Relaxed structures from a DFT study of N on O's site next to Nb on Hf's site in HfO2 (P21/c); on the O site with 4 Hf at a mean 2.20 Å

They can include metastable forms, forms that only their symmetry keeps from distorting, and reference structures, such as a clean host or a free molecule. Many lattices were held, and may come from another functional. Learned potentials proposed many of the starting structures, and made any amorphous part.

A supercell with the defect (47 Hf, 1 N, 1 Nb and 95 O atoms, charge -1, net moment 1 μB), relaxed in HSE06:
144
Lattice="-4.2489 10.3633 -5.2169 4.2489 10.3633 5.2169 11.0918 -5.1816 -5.2374" pbc="T T T"
Hf 7.736 5.398 -8.928
O 6.171 6.516 -7.956
O 6.646 3.849 -7.725
O 6.651 9.025 -7.74
O 8.478 0.871 -7.041
O 8.48 6.05 -7.043
O 3.368 6.06 -7.033
O 8.482 11.236 -7.047
Hf 5.08 4.963 -6.75
Hf 5.089 10.147 -6.764
Hf 7.301 2.374 -6.315
Hf 2.19 7.564 -6.306
Hf 7.308 7.558 -6.32
O 9.022 -1.72 -6.037
O 3.903 3.463 -6.033
O 9.015 3.462 -6.037
O -1.2 8.64 -6.023
O 9.027 8.64 -6.047
O 3.902 8.659 -6.018
O 10.853 -3.924 -5.351
O 10.833 1.254 -5.352
O 10.85 6.437 -5.353
O 10.851 11.623 -5.354
O 5.738 1.252 -5.347
O 0.626 6.444 -5.339
O 5.738 6.441 -5.342
O 0.628 11.615 -5.333
O 5.741 11.62 -5.348
O 6.212 3.927 -5.113
O 1.113 9.107 -5.099
O 6.226 9.109 -5.148
O 8.042 1.719 -4.43
O 2.933 6.911 -4.418
O 8.046 6.906 -4.433
O -2.182 12.084 -4.412
O 2.942 12.067 -4.423
O 8.05 12.091 -4.439
Hf 9.77 -2.373 -4.157
Hf 4.641 2.803 -4.152
Hf 9.761 2.806 -4.151
Hf 9.768 7.99 -4.157
Hf 9.763 13.172 -4.152
Hf -0.46 7.99 -4.138
Hf 4.666 7.988 -4.145
Hf -0.457 13.164 -4.138
Hf 4.653 13.165 -4.14
Hf 6.868 0.214 -3.704
Hf 11.995 0.223 -3.721
Hf 1.761 5.399 -3.701
Hf 6.872 5.407 -3.685
Hf 11.985 5.395 -3.709
Hf 1.777 10.573 -3.669
Hf 6.871 10.577 -3.712
Hf 11.989 10.579 -3.714
Hf 6.871 15.762 -3.704
O 8.588 -0.875 -3.425
O 3.474 4.307 -3.423
O 8.583 4.31 -3.427
O -1.642 9.49 -3.411
O 3.512 9.494 -3.375
O 8.608 9.504 -3.442
O 3.477 14.668 -3.416
O 8.59 14.677 -3.422
O 5.307 1.335 -2.732
O 10.422 1.335 -2.741
O 0.189 6.51 -2.731
O 5.288 6.522 -2.725
O 10.415 6.518 -2.739
O 0.199 11.69 -2.726
O 5.308 11.689 -2.738
O 10.426 11.702 -2.741
O 5.309 16.88 -2.733
O 5.837 9.028 -2.583
O 5.788 -1.334 -2.502
O 0.673 3.84 -2.504
O 5.781 3.844 -2.502
O 10.889 3.848 -2.511
O 0.66 9.023 -2.502
O 10.904 9.028 -2.513
O 0.672 14.202 -2.5
O 5.785 14.206 -2.506
O 2.5 0.868 -1.801
O 7.618 0.871 -1.824
O 2.496 6.04 -1.817
O 7.601 6.044 -1.814
O 12.723 6.054 -1.823
O 2.503 11.218 -1.79
O 7.631 11.241 -1.839
O 2.506 16.418 -1.814
Hf 4.207 -0.211 -1.537
Hf -0.894 4.964 -1.53
Hf 4.221 4.962 -1.53
Hf 9.31 4.975 -1.538
Hf -0.895 10.143 -1.524
Nb 4.259 10.104 -1.517
Hf 9.331 10.142 -1.546
Hf -0.888 15.331 -1.533
Hf 4.22 15.328 -1.533
Hf 1.333 2.364 -1.095
Hf 6.438 2.369 -1.089
Hf 11.555 2.38 -1.101
Hf 1.33 7.551 -1.082
Hf 6.388 7.619 -1.07
Hf 11.551 7.555 -1.099
Hf 1.343 12.722 -1.086
Hf 6.43 12.717 -1.1
Hf 1.325 17.918 -1.092
O 3.047 3.456 -0.806
O 8.157 3.453 -0.81
O 13.268 3.468 -0.816
O 8.174 8.631 -0.828
O 2.993 8.656 -0.817
O 3.037 13.838 -0.803
O 4.863 6.401 -0.113
O 9.991 6.435 -0.126
O 4.853 11.666 -0.128
N 5.315 9.138 0.048
O 0.242 3.928 0.107
O 5.36 3.908 0.11
O 10.464 3.925 0.105
O 0.223 9.107 0.117
O 10.471 9.106 0.101
O 0.238 14.294 0.112
O 5.354 14.299 0.102
O 0.237 19.471 0.118
O 2.062 6.893 0.781
O 7.184 6.899 0.796
O 12.299 6.9 0.786
O 2.059 12.093 0.81
O 7.187 12.07 0.772
O 2.068 17.265 0.798
Hf 3.811 8.02 1.05
Hf 8.889 7.99 1.068
Hf 3.792 13.166 1.074
Hf 6.007 5.401 1.513
Hf 5.98 10.556 1.47
O 2.616 4.31 1.801
O 2.597 9.49 1.817
O 7.734 9.498 1.795
O 2.612 14.678 1.805
O 4.452 6.517 2.492
O 4.431 11.693 2.488
O 4.918 9.032 2.734
Hf 3.354 10.147 3.685
